Al3BP3As in Pmm2, +1.5% biaxial strain in the (001) plane | GGA-PBEsol (remark: doubtful) | static dielectric constant: 11.7
ordered ZnS₀.₂Se₀.₈ in R3m | GGA-PBEsol (remark: doubtful) | static dielectric constant: 10.1
Na2MgHgF6 in R3, +1% uniaxial strain along [1-100] | r²SCAN | static dielectric constant: 6.4
InGa6P7 in Imm2, +2.4% biaxial strain in the (001) plane, other dimensions held | GGA-PBEsol (remark: doubtful) | static dielectric constant: 13.8